First-principles data

trigonal NaCu<sub>3</sub>Se<sub>2</sub> (P-3m1, trigonal) by r2SCAN → formation energy -0.42 eV per atom
trigonal Pb<sub>4</sub>Ge<sub>3</sub>Sn (P3m1, trigonal) by r2SCAN → formation energy 0.25 eV per atom
monoclinic Cs<sub>5</sub>Rb<sub>3</sub>Te<sub>4</sub> (Pm, monoclinic) by r2SCAN+D3(BJ) (remark: doubtful: it includes the strain energy of another functional's geometry) → formation energy -1.24 eV per atom
VWRhPt (Pmmm) by RPA@r2SCAN (remark: doubtful: it includes the strain energy of another functional's geometry) → formation energy -0.37 eV per atom
AuC4N3 (Ima2) by r2SCAN+rVV10 (remark: doubtful: it includes the strain energy of another functional's geometry) → formation energy 0.58 eV per atom
Ca2Mg2SeS3 (Amm2) by PBEsol → formation energy -1.70 eV per atom
orthorhombic Sr<sub>2</sub>GaSn (Amm2, orthorhombic) by HSE06 (remark: doubtful: it includes the strain energy of another functional's geometry) → formation energy -0.61 eV per atom
BaEu3Zn2 (P4mm) by r2SCAN → formation energy -0.18 eV per atom
orthorhombic Ca<sub>3</sub>SeC<sub>3</sub> (Cmmm, orthorhombic) by HSE06 → formation energy -0.63 eV per atom
triclinic Al<sub>2</sub>AsPSe<sub>6</sub>Te<sub>2</sub> (P1, triclinic) by PET-OMat-S (machine-learned potential) → formation energy -0.28 eV per atom
monoclinic Zr<sub>4</sub>Ti<sub>2</sub>AgIn (Pm, monoclinic) by SevenNet-l3i5 (machine-learned potential) → formation energy -0.09 eV per atom
orthorhombic SrCaBeP<sub>2</sub> (Cmc2<sub>1</sub>, orthorhombic) by r2SCAN → formation energy -1.09 eV per atom
BaSbO3 (P-1) by vdW-DF2 → formation energy -2.29 eV per atom
orthorhombic Sc<sub>2</sub>HfZrTi<sub>4</sub>Sb<sub>4</sub> (Amm2, orthorhombic) by rev-vdW-DF2 → formation energy -0.65 eV per atom
tetragonal Zr<sub>5</sub>Zn (P4/mmm, tetragonal) by PBEsol → formation energy -0.08 eV per atom
rhombohedral MgSnCl<sub>6</sub> (R-3, rhombohedral) by PBEsol → formation energy -1.29 eV per atom
monoclinic Ni<sub>4</sub>MgSb (C2/m, monoclinic) by r2SCAN → formation energy -0.05 eV per atom
monoclinic RbTaSCl<sub>4</sub> (C2, monoclinic) by LDA → formation energy -1.63 eV per atom
trigonal Ir<sub>2</sub>NiSi<sub>6</sub> (P-3m1, trigonal) by HSE06 → formation energy -0.53 eV per atom
MgCdSn2Sb4 (I-4) by rev-vdW-DF2 → formation energy -0.06 eV per atom
orthorhombic Fe<sub>4</sub>GaAlSn<sub>2</sub> (Pmmm, orthorhombic) by MACE-MPA-0 (machine-learned potential) (remark: doubtful: it relaxed to a cell whose proportions differ from the given one's by over 8%) → formation energy 0.09 eV per atom
Cd2MgHg2ZnS6 (Cm) by HSE06 → formation energy -0.76 eV per atom
tetragonal CdPtNiZn (I-4m2, tetragonal) by LDA (remark: doubtful: it includes the strain energy of another functional's geometry) → formation energy -0.23 eV per atom
orthorhombic Ta<sub>3</sub>WNi<sub>2</sub> (Fmm2, orthorhombic) by r2SCAN → formation energy -0.17 eV per atom
CsYIn2Br6 (R3) by MS1 → formation energy -1.50 eV per atom
In2CO (P-4m2) by r2SCAN → formation energy -0.33 eV per atom
Ga7Sb5As2 (R3m) by GAM → formation energy -0.19 eV per atom
orthorhombic BeMg<sub>2</sub>ZnSeTe<sub>3</sub> (Amm2, orthorhombic) by vdW-DF3-opt1 (remark: doubtful: it includes the strain energy of another functional's geometry) → formation energy -0.68 eV per atom
rhombohedral BiIn<sub>3</sub>S<sub>2</sub>Te<sub>4</sub> (R3m, rhombohedral) by SG4 (remark: doubtful: it includes the strain energy of another functional's geometry) → formation energy -0.24 eV per atom
hexagonal Ta<sub>3</sub>Ru<sub>2</sub>In<sub>3</sub> (P-62m, hexagonal) by r2SCAN → formation energy -0.12 eV per atom
tetragonal MgAl<sub>2</sub>Se<sub>4</sub> (I-4, tetragonal) by PET-MAD-S 1.6 (machine-learned potential) → formation energy -1.17 eV per atom
monoclinic Sr<sub>2</sub>N<sub>2</sub>F (C2/c, monoclinic) by HSE06 → formation energy -1.47 eV per atom